We ran EV93 on the (100) surface of LuPd2Si (Pnma) (7.1 Å film) and found that its mean density of states in a window of roughly ±0.2 eV centred on EF is 0.750 states/eV per atom. When the (010) surface of La5AuSn2 (Pbam) (12.8 Å film) is calculated with BEEF-vdW, the mean density of states in a window of roughly ±0.2 eV centred on EF is 0.968 states/eV per atom. We ran HSE12+SOC on a (101) film of Mg2HfZn3 (about 12 Å thick ({310} on the underlying cubic axes), with In for the outermost Mg) and found that its mean density of states in a window of roughly ±0.2 eV centred on EF is 0.426 states/eV per atom. We ran DFT-r2SCAN on a (100) film of Pd2In3 (about 11 Å thick, with Sn for the outermost In) (remark: doubtful) and found that its mean density of states in a window of roughly ±0.2 eV centred on EF is 0.269 states/eV per atom. We ran DFT-HSE06 on the (110) surface of TiNbSi4 (C2/m) (10.2 Å film) and found that its mean density of states in a window of roughly ±0.2 eV centred on EF is 0.284 states/eV per atom. When the (001) surface of Zr2InN (Cmcm) (6.9 Å film) is calculated with HSEsol, the mean density of states in a window of roughly ±0.2 eV centred on EF is 0.487 states/eV per atom. We ran DFT-HSE06 on ordered Hf0.5Zr0.5N (P63/mmc) and found that its mean density of states in a window of roughly ±0.2 eV centred on EF is 0.050 states/eV per atom. When the (001) surface of orthorhombic UB2C (12.2 Å film) is calculated with DFT-PBEsol, the mean density of states in a window of roughly ±0.2 eV centred on EF is 1.190 states/eV per atom. We ran DFT-PBEsol on V2Ru (Cmcm) and found that its mean density of states in a window of roughly ±0.2 eV centred on EF is 0.692 states/eV per atom. When the (010) surface of Y2Ni2Ga (Immm) (5.3 Å film) is calculated with DFT-PBEsol, the mean density of states in a window of roughly ±0.2 eV centred on EF is 1.002 states/eV per atom. When the (110) surface of Zr3Co2Cu (P4/mmm) (4.5 Å film) is calculated with DFT-r2SCAN, the mean density of states in a window of roughly ±0.2 eV centred on EF is 0.968 states/eV per atom. When Sc2Ru3Al (Cmmm) is calculated with MS-B86bl, the mean density of states in a window of roughly ±0.2 eV centred on EF is 0.813 states/eV per atom. When the (110) surface of RuH (Fm-3m) (9.8 Å film) is calculated with BLYP, the mean density of states in a window of roughly ±0.2 eV centred on EF is 0.791 states/eV per atom. When the (110) surface of Cr2Al3 (P4132) (9.1 Å film) is calculated with DFT-r2SCAN, the mean density of states in a window of roughly ±0.2 eV centred on EF is 0.766 states/eV per atom. We ran DFT-HSE06 on the (0001) surface of La3Co3Sb (P63/m) (10.6 Å film) and found that its mean density of states in a window of roughly ±0.2 eV centred on EF is 0.310 states/eV per atom, its spin polarisation in the vicinity of the Fermi level is 29.59 % and its maximum site-projected spin moment is 1.801 μ_B. We ran DFT-PBEsol on V2RhPd2 (I4/mmm) and found that its mean density of states in a window of roughly ±0.2 eV centred on EF is 0.755 states/eV per atom, its isotropic shear modulus μ (Hill approximation) is 101.2 GPa, its VRH Young's modulus is 264.8 GPa, its C11 is 426.6 GPa, its C12 is 104.9 GPa and its C13 is 160.6 GPa. We ran r2SCAN+SOC on the (11-20) surface of Sr2MgZn (R3m) (7.1 Å film) and found that its mean density of states in a window of roughly ±0.2 eV centred on EF is 0.893 states/eV per atom. When the (110) surface of Mg3HfNi4 (P4/mmm) (10.9 Å film) is calculated with DFT-PBEsol, the mean density of states in a window of roughly ±0.2 eV centred on EF is 0.613 states/eV per atom. When the (110) surface of BaCu4P2 (C2/m) (3.8 Å film) is calculated with DFT-HSE06, the mean density of states in a window of roughly ±0.2 eV centred on EF is 0.132 states/eV per atom. When Sc2SnN (R-3m) is calculated with DFT-PBEsol, the mean density of states in a window of roughly ±0.2 eV centred on EF is 0.271 states/eV per atom, the Fermi velocity averaged over the Fermi surface is 5.590 10⁵ m/s, the isotropic shear modulus μ (Hill approximation) is 74.40 GPa, the VRH Young's modulus is 183.8 GPa, the C11 is 233.2 GPa and the C12 is 64.01 GPa. We ran DFT-r2SCAN on MnCuGa (P-62m) and found that its mean density of states in a window of roughly ±0.2 eV centred on EF is 0.468 states/eV per atom, its spin polarisation in the vicinity of the Fermi level is -36.08 % and its maximum site-projected spin moment is 3.777 μ_B. We ran DFT-HSE06 on the (11-20) surface of Au3In3Sb (R-3) (8.3 Å film) (remark: doubtful) and found that its mean density of states in a window of roughly ±0.2 eV centred on EF is 0.297 states/eV per atom. We ran DFT-r2SCAN on Ba5Sr2 (R-3m) and found that its mean density of states in a window of roughly ±0.2 eV centred on EF is 1.287 states/eV per atom. When the (0001) surface of Mn2Ga2Si (P-3m1) (10.0 Å film) is calculated with r2SCAN+rVV10, the mean density of states in a window of roughly ±0.2 eV centred on EF is 0.516 states/eV per atom, the spin polarisation in the vicinity of the Fermi level is -53.39 % and the maximum site-projected spin moment is 3.425 μ_B. We ran vdW-DF3-opt1 on the (110) surface of WRu2Zn (P4/mmm) (6.5 Å film) and found that its mean density of states in a window of roughly ±0.2 eV centred on EF is 0.974 states/eV per atom. We ran mBEEF on the (010) surface of NbCo (Pnma) (5.9 Å film) and found that its mean density of states in a window of roughly ±0.2 eV centred on EF is 1.003 states/eV per atom. We ran r2SCAN+SOC on the (110) surface of TaNbWRu (F-43m) (9.0 Å film) and found that its mean density of states in a window of roughly ±0.2 eV centred on EF is 0.725 states/eV per atom. When a (001) film of TiRh (about 8 Å thick) is calculated with DFT-HSE06, the mean density of states in a window of roughly ±0.2 eV centred on EF is 0.477 states/eV per atom. We ran HSE03 on the (10-10) surface of Sc4PtNi2Au (R-3m) (3.9 Å film) and found that its mean density of states in a window of roughly ±0.2 eV centred on EF is 0.675 states/eV per atom. When the (010) surface of Pd3Au4 (Immm) (5.9 Å film) is calculated with DFT-PBEsol, the mean density of states in a window of roughly ±0.2 eV centred on EF is 0.824 states/eV per atom. We ran DFT-HSE06 on the (10-10) surface of Ba6NiAu (P-31c) (13.3 Å film) and found that its mean density of states in a window of roughly ±0.2 eV centred on EF is 0.714 states/eV per atom. We ran DFT-PBEsol on the (110) surface of Hf2Zr2TiN5 (I4mm) (9.0 Å film) and found that its mean density of states in a window of roughly ±0.2 eV centred on EF is 0.427 states/eV per atom.